Calculated properties

| Compound | Symmetry | System | Functional | Result |
|---|---|---|---|---|
| In4Al3P4As3 | No. 8 | Se_As (site 2 of 3), 1 of 9 replaced | DFT-r2SCAN | a 7.117 Å; unit-cell edge length b 4.099 Å; c-axis length 23.70 Å; ⟨d⟩ from the doped site to its 4 NNs 2.648 Å; relative variation of the volume per atom 0.355 % |
| Sc5HfN4 | No. 12 | - | MACE-MPA-0 (machine-learned potential) | cell volume per atom 14 Å^3/atom |
| Ti2GaGe3 | - | (010) film, about 11 Å thick (on the ordered crystal's own axes) | DFT-PBEsol | a 3.661 Å; unit-cell edge length b 13.99 Å; average nearest-neighbor distance 2.583 Å; out-of-plane distance between the outermost atoms 9.508 Å |
| Zr2TiPd4Sb4 | No. 121 | - | DFT-HSE06 | alloy formation enthalpy from the I-42m parent compounds Zr3Pd4Sb4 and Ti3Pd4Sb4 6.810 meV per atom |